Calculated properties

At the r2SCAN meta-GGA level, LiNp4O12 [P-1, #2] shows a total ms (with SOC) of 0.93 μB per formula unit.
At the r2SCAN meta-GGA level, Ca2YAu [P4mm] shows a total ms (with SOC) of 0.42 μB per formula unit.
At the r2SCAN meta-GGA level, Hf3RuAl3Ge2 [P-62m, #189] shows a total ms (with SOC) of 0.08 μB per formula unit.
According to r²SCAN+U, Ti5TaO12 [C2/m] has a total ms (with SOC) of 1.00 μB per formula unit.